DFT results

Calculations on tetragonal YGaO2Te (P4mm) with SevenNet-0 (machine-learned potential) yield an elastic tensor component C44 of 11.35 GPa, a ν_VRH of 0.353, a longitudinal wave velocity of the polycrystalline aggregate of 4.246 km/s, a v_t (polycrystal) of 2.024 km/s and a Debye temperature derived from elastic moduli of 252.0 K.